{"formula": "α-quartz SiO2", "sg": "P3_221", "case": "Hf(Si)-H(i) complex, total spin moment of 1 μB in the 0 charge state and 0 μB in the -1 charge state, with a metastable structure in the 0 charge state", "xc": "r²SCAN", "remark": "one charge is never the lowest (negative U); such values missed their lab check", "relaxation energy (charge 0, from the geometry of charge -1) [eV]": 1.91, "relaxation energy (charge -1, from the geometry of charge 0) [eV]": 3.02}
{"formula": "the aqueous cleavage of the Ge-O bond of GeCl(OH)2-OGeH3 (a cluster model of GeO2) by HF with H3O⁺", "case": "3 further explicit waters, etchant at 1 mol/L, its parts already together, associative path", "xc": "B3LYP-D4/C-PCM", "remark": "this method missed its lab check", "Gibbs energy rise at 25 °C (between the two points that set ωB97M-V's barrier) [kJ/mol]": 32.6}